First-principles data

* amorphous-phase HfSiO4, reaction Hf-O + H2 → Hf-H + H-O of one molecule with one Hf-O bond, reaction at one typical 2.24 Å bond, where the attacked Hf has 6 O ligands and the departing O binds 1 Si and 2 Hf at 104° and 127° to that bond: PBE0-D3(BJ) on r2SCAN+rVV10 geometries (remark: the same calculation in r2SCAN+rVV10 missed its lab check on reaction energies; a learned potential made the glass; other bonds change too; the search is unsure in glasses with a metal; the attacked bond doesn't fully break) reaction energy (from the free gas and the empty glass, negative if favourable) 1.30 eV
* NiPdGe (P4/nmm, No. 129), DFT-r2SCAN optimised crystal structure: HSE06 + Boltzmann transport with a constant mean free path (remark: not checked against measurements) transverse orbital magnetoresistance Δρ/ρ (averaged over three axes, with field times mean free path at 100 T nm) 1.3 %, transverse orbital magnetoresistance Δρ/ρ (averaged over three axes, with field times mean free path at 1000 T nm) 48 %, longitudinal orbital magnetoresistance Δρ/ρ (averaged over three axes, with field times mean free path at 100 T nm) 0.95 %, longitudinal orbital magnetoresistance Δρ/ρ (averaged over three axes, with field times mean free path at 1000 T nm) 29 %
* hydroxylated α-Al2O3(0001) (15.3 nm⁻² bridging OH) with 1.5 nm⁻² adsorbed HF, 1.37 nm² surface cell: r2SCAN+rVV10 (remark: a rebuilt layer, which a real surface needn't reach) highest occupied level of the slab (relative to vacuum) -5.92 eV, lowest unoccupied level of the slab (relative to vacuum) -0.58 eV
* La2Rh7 (R-3m), r2SCAN structure: r2SCAN + Boltzmann transport with a constant relaxation time (remark: this method missed its lab check on Hall coefficients for a constant mean free path; so anisotropic that a polycrystal's value can lie far from the mean) ordinary weak-field Hall coefficient at 295 K (negative if electron-like) (field along a) 0.257 ×10⁻¹⁰ m³/C, ordinary weak-field Hall coefficient at 295 K (negative if electron-like) (field along c) 1.69 ×10⁻¹⁰ m³/C, ordinary weak-field Hall coefficient at 295 K (negative if electron-like) (averaged over directions) 0.736 ×10⁻¹⁰ m³/C
* bare Co(0001), surface Co atom (bonded to 9 Co; level with the surface's top heavy atom; one of 16 alike): r2SCAN ΔSCF on r2SCAN+rVV10 geometries (remark: its calibration, in a metal, may not carry over; about the mean of a spin-split line) core-level Co 2p3/2 binding energy (from the Fermi level, calibrated to one measured line) 778.28 eV
* reaction Ti(CH3)* → Ti* + CH3* on Si-terminated C54-TiSi2(111): harmonic transition-state theory on r2SCAN+rVV10//rev-vdW-DF2 (remark: the same calculation in rev-vdW-DF2 missed its lab check on barriers) log10 of the forward rate constant in s⁻¹ (200 °C) 7.1, log10 of the forward rate constant in s⁻¹ (300 °C) 7.9, log10 of the forward rate constant in s⁻¹ (400 °C) 8.4, log10 of the backward rate constant in s⁻¹ (300 °C, per site at unit coverages) 10.2
* the gas-phase ligand exchange BCl3 + SiH4 → BHCl2 + SiH3Cl: ωB97X-D3(BJ) B-Cl distance (reacting bond in the first reactant) 1.74 Å, B-Cl Mayer bond order (reacting bond in the first reactant) 1.33, Hirshfeld charge on the B in the first reactant 0.16 e, Si-H distance (reacting bond in the second reactant) 1.48 Å, Si-H Mayer bond order (reacting bond in the second reactant) 0.96, Hirshfeld charge on the Si in the second reactant 0.29 e
* Si3≡Si• dangling bond near the Al2O3/Si(001) interface, d = 0.6 Å into Si, interface 2: lower Si(001)/Al2O3: HISS (remark: one site in one model; the same calculation in HSE06 failed its lab check) transition level above valence band of Si (+1/0) 0.13 eV, transition level above valence band of Si (0/-1) 1.11 eV
* methylated amorphous SiO2 (a model of SiOCH), with 2.8 Si-CH3 and 1.4 OH per nm², Si2H6 adsorbed, 1.45 nm² cell: r2SCAN+rVV10 (remark: one patch of a glass that a learned potential made; the slab may have a lower form) shortest distance from the molecule's H to the surface's H 2.20 Å
* interstitial O in amorphous InGaZnO4 (cooled at 270 K/ps), at a site where it rests at charge 0 as a peroxide ion, with O bonded to Zn at 2.02 Å, Ga at 2.06 Å, and O bonded to Ga at 1.98 Å, Zn at 2.03 Å: HISS (remark: a learned potential made the glass; not checked against measurements, and a related check on crystals missed; a single hole may be bound too weakly; one site in one model; includes a lasting rearrangement of the glass) transition level below conduction band (0/-1) 1.52 eV, transition level below conduction band (-1/-2) 1.79 eV, transition level above valence band (0/-1) 2.01 eV, transition level above valence band (-1/-2) 1.75 eV
* Si-I, substitutional O dopant (O_{Si}), q = 0, O displaced into an interstitial–vacancy-like geometry, n_def = 1 × 10²⁰ cm⁻³: PBEsol (partly with r2SCAN force constants) + T-matrix and Boltzmann transport (remark: the same calculation in r2SCAN missed its lab check; from a small supercell, whose images affect the defect strongly) lattice thermal conductivity at 300 K (free paths limited by boundaries to 20 nm) 10.1 W/(m K), lattice thermal conductivity at 300 K (free paths limited by boundaries to 100 nm) 16.2 W/(m K), lattice thermal conductivity at 300 K (free paths limited by boundaries to 1000 nm) 21.9 W/(m K)
* gas-phase dissociation Ir(thd)⁺ → Ir⁺ + thd, thd: 2,2,6,6-tetramethyl-3,5-heptanedionato: ωB97M-V//ωB97X-D3(BJ) (remark: not checked against measurements; includes a large, rough spin-orbit shift; a ground state's spin is unsure) dissociation energy at 0 K 5.49 eV
* adsorbate-free (111) surface of CoSi2 with Si/Co/Si as its top three atomic layers, surface Si atom (bonded to 3 Co and 3 Si, and to Cl of the adsorbate; 0.1 Å below the adsorbate-free surface's top heavy atom) beside adsorbed atomic Cl, areal coverage of 0.91 per square nanometer: PBEsol ΔSCF on r2SCAN+rVV10 geometries (remark: its lab check passed, but had no case like this) core-level Si 2p3/2 binding energy (from the Fermi level, calibrated to one measured line) 99.67 eV, core-level Si 2p3/2 binding-energy shift (relative to the substrate's own line) 0.10 eV
* a-Si3N4 with 4.3 NH2/nm² and 4.3 NH/nm², reaction Ru(tmm)(CO)3 → Ru(tmm)(CO)2* + CO (Ru(tmm)(CO)3 = tricarbonyl(trimethylenemethane)ruthenium) at a full inhibitor layer of HCOOH (bound by HCOOH + NH2* → CHO2* + NH3; 4.3 per nm²), 1.16 nm² supercell: r2SCAN+rVV10 (remark: an unconfirmed saddle; one patch of a glass that a learned potential made; the slab has a lower form) Bader charge of the reacting N atom at the transition state -1.93 e, Bader charge of the reacting Ru atom at the transition state 0.85 e, Bader charge of the reacting C atom at the transition state 1.11 e
* lone Co atom adsorbed on Mo(110) with both in-plane lattice constants expanded by 3%: r2SCAN+rVV10 (remark: this method missed its lab check on metal adatoms; functionals disagree on its spin) adsorption energy from the free atom (negative if bound) -4.267 eV
* gaseous Si(SiH3)3, name: tris(silyl)silicon: ωB97M-V//ωB97X-D3(BJ) change in the cation's energy on relaxing from the neutral's geometry -0.55 eV, change in the anion's energy on relaxing from the neutral's geometry -0.79 eV
* 3C-SiC (F-43m), vacancy of C next to a vacancy of Si, in its lowest form at each charge: DD-r2SCAN (remark: not checked against measurements) relaxation volume (charge 0) -1.3 Å³, slope of the formation energy with tensile biaxial strain in the (001) plane (charge 0) 26 meV/%, slope of the formation energy with tensile strain under uniaxial stress along [110] (charge 0, minimum over orientations) -21 meV/%, slope of the formation energy with tensile strain under uniaxial stress along [110] (charge 0, maximum over orientations) 48 meV/%
* the reactant complex of the gas-phase ligand exchange NiCp2 + AlH3 → NiHCp + AlH2Cp, triplet: ωB97X-D3(BJ) Ni-C distance (bond that the reaction breaks) 2.17 Å, Ni-C Mayer bond order (bond that the reaction breaks) 1.77, Al-H distance (bond that the reaction breaks) 1.59 Å, Al-H Mayer bond order (bond that the reaction breaks) 0.94, Ni-H distance (bond that the reaction forms) 3.43 Å, Ni-H Mayer bond order (bond that the reaction forms) 0.00
* Cu_Al substitution at the Σ5 (210)[001] STGB in Cu3Au-type Al3Sc, boundary loaded with 0.89 solute atoms per nm²: PBEsol + Landauer transport (remark: the same calculation in r2SCAN missed its lab check on pure metals' clean boundaries; may not be converged) specific resistance added to the clean boundary's 0.25 fΩ m², specific resistance 1.73 fΩ m², mean electron reflection probability 50.1 %, Landauer conductance per area 0.2890 ×10¹⁵ S/m²
* gas-phase dissociative ionization e⁻ + HfMe(NMe2)2 → HfMe(NMe2) + NMe2⁺ + 2 e⁻: PBE0-D3(BJ)//ωB97X-D3(BJ) (remark: not checked against measurements; the spin-orbit correction may lower a closed shell slightly too much; a ground state's spin is unsure; the ion is taken intact, though it has a lower isomer) thermochemical threshold energy at 0 K 12.59 eV
* clean (0001) facet of Ru, reaction C4H10O3P* + H2O → BuPO3H2 + OH* at a full inhibitor layer of butylphosphonic acid (bound by BuPO3H2 → PC4H10O3* + ½ H2; 5.7 per nm²), 1.57 nm² supercell: rev-vdW-DF2//r2SCAN+rVV10 (remark: r2SCAN+rVV10 missed its lab check on layers' densities and losses; other bonds change too) reaction energy (from the separated reactants to the adsorbed products) 0.89 eV, reaction energy (from the separated reactants to the separated products) 1.11 eV, desorption energy of the gaseous product 0.22 eV
* Al (Fm-3m, No. 225), cleavage along a (111) plane doped with Cd at Al sites, cadmium sheet concentration 3.63/nm², equivalent to 1 in every 4 primitive planar cells, neutral supercell, split at an interlayer distance of 2.30 Å: r2SCAN meta-GGA rigid separation energy (at a rigid opening of 0.25 Å) 0.134 J/m², rigid separation energy (at a rigid opening of 0.45 Å) 0.344 J/m², rigid separation energy (at a rigid opening of 0.65 Å) 0.564 J/m², rigid separation energy (at a rigid opening of 0.9 Å) 0.802 J/m², rigid separation energy (at a rigid opening of 1.4 Å) 1.140 J/m², rigid separation energy (at a rigid opening of 2.2 Å) 1.410 J/m²
* β-Ga2O3 (C2/m), F on O's site next to N on O's site, charge +1, spin 1/2, on the O site with 3 Ga at a mean 1.91 Å and the O site with 3 Ga at a mean 1.87 Å, about C1 symmetry: r2SCAN on HSE06 geometries net spin on all the F atoms 0.00 electrons, net spin on all the Ga atoms -0.02 electrons, net spin on all the N atoms 0.87 electrons, net spin on all the O atoms 0.15 electrons
* the gas-phase dissociative ionization e⁻ + iBu → Me2C=CH2⁺ + H + 2 e⁻, parent molecule: isobutyl radical: r2SCAN-D4//ωB97X-D3(BJ) (remark: not checked against measurements) thermochemical threshold energy at 0 K 10.17 eV
* gas-phase ion-pair formation e⁻ + InMe3(PH3) → InMe2(PH3)⁺ + CH3⁻ + e⁻: ωB97M-V//ωB97X-D3(BJ) (remark: not checked against measurements) thermochemical threshold energy at 0 K 8.00 eV
* zirconium-doped P6₃mc ZnO with 2.08% substitution on the zinc sublattice (8.8×10²⁰ dopant atoms/cm³), periodic neutral impurities, r2SCAN lattice of the undoped host, spin-orbit coupling neglected: HSE06 on r2SCAN geometries (remark: not checked against measurements) mean energy of the Zr d level in the conduction band (above the valence band edge) 5.48 eV, bottom of the Zr d level in the conduction band (above the valence band edge) 5.44 eV, top of the Zr d level in the conduction band (above the valence band edge) 5.49 eV, filling of the Zr d level in the conduction band 0.0 %, share on Zr of the Zr d level in the conduction band 74 %
* clean (110) facet of W, reaction Zr(NMe2)4 → Zr(NMe2)3* + NMe2* (Zr(NMe2)4 = tetrakis(dimethylamido)zirconium), 1.13 nm² supercell, gas pressure 10 Pa: transition-state theory on rev-vdW-DF2//r2SCAN+rVV10 (remark: this method missed its lab check on sticking probabilities; a higher saddle may lie on the way; crowded by its periodic images; the product can fall back, so it assumes a further step that takes 1 s; with estimated vibrations) log10 of the net rate per site in s⁻¹, ignoring competing reactions (150 °C) 3.7, log10 of the net rate per site in s⁻¹, ignoring competing reactions (250 °C) 3.0, log10 of the net rate per site in s⁻¹, ignoring competing reactions (350 °C) 2.5, log10 of the net rate per site in s⁻¹, ignoring competing reactions (450 °C) 2.2
* polar orthorhombic (Pca21) HfO2 with Ti on 6.25% of the cation sites, (001) film at 0% biaxial strain, one quasi-random Hf30Ti2O64 cell: r2SCAN+rVV10 mean Bader charge of Ti 2.36 e, mean Bader charge of Hf 2.73 e, mean Bader charge of O -1.35 e
* Se on S's site in free-standing monolayer GaS: HSE06 hybrid DFT (remark: a lower bound, as the guest's own compounds aren't counted; not checked against measurements) formation energy when neutral (Ga-rich, with Se from solid Se) -1.39 eV, formation energy when neutral (S-rich, with Se from solid Se) 0.16 eV
* zinc-blende AlSb, Si on the Sb site (Si_{Sb}), q = -1, no scattering by free electrons or holes: r2SCAN + T-matrix and Boltzmann transport (remark: this method missed its lab check on dopants that give free carriers; the defect's scattering is probably a little low) threshold defect concentration (lowering the lattice thermal conductivity at 300 K by 10%) 5.1e+18 cm⁻³, threshold defect concentration (lowering the lattice thermal conductivity at 300 K by 50%) 1.1e+20 cm⁻³
* amorphous Hf2Si2O5N2, reaction Hf-N + H2O → Hf-OH + H-N of one molecule with one Hf-N bond, at one 2.08 Å bond picked for a low transition state and for a low product, with the attacked Hf bonded to 3 N and 2 O, and the leaving N to 1 Si and 2 Hf at angles of 97° and 117° to the bond: rev-vdW-DF2 on r2SCAN+rVV10 geometries (remark: barely checked against measurements; a learned potential made the glass; other bonds change too; probably about 0.2 eV too low, to judge by coupled cluster on molecules; the search is unsure in glasses with a metal; the attacked bond doesn't fully break) transition-state energy (relative to the free gas and the empty glass) -0.56 eV
* gaseous Zn(CH2tBu)Cl, name: chloro(neopentyl)zinc: ωB97M-V//ωB97X-D3(BJ) vertical ionization energy 9.97 eV